{"compound": "wurtzite GaN", "system": "Na substituting for Ga (Na_{Ga}), charge +1, spin 3/2, about C3v symmetry, nucleus: Ga with 4 N at 1.92 to 1.96 Å, 1.96 Å from the atom with the most spin, mean of 3 alike", "method": "HSE06", "⁶⁹Ga quadrupolar coupling constant CQ [MHz]": 15.7, "η_EFG": 0.56, "local spin population from Voronoi analysis [electrons]": -0.004, "site-projected net spin of s character (PAW sphere) [electrons]": -0.005, "p contribution to the site's PAW-sphere spin magnetisation [electrons]": -0.009, "d-orbital spin population in the atom's PAW sphere [electrons]": 0.009}